## LuRu₂GeSi (space group #107)
r2SCAN meta-GGA results
formation energy per atom: -0.80 eV per atom

## Mg₅RhAg (space group #123)
AM05 results
formation energy per atom: -0.15 eV per atom